When In_ad on free-standing monolayer PdSe2 (pentagonal) is calculated with HSE06 (remark: such sites, shapes and spins missed their lab check), the height of the In atom above the sheet's outer atomic plane (charge 0) is 1.49 Å, the Bader charge of the In atom (charge 0) is 0.63 e, the net spin moment (charge -1) is 0.0 μB, the distance from the In atom to its nearest neighbour, Se (charge -1) is 2.77 Å, the height of the In atom above the sheet's outer atomic plane (charge -1) is 1.34 Å and the Bader charge of the In atom (charge -1) is 0.55 e.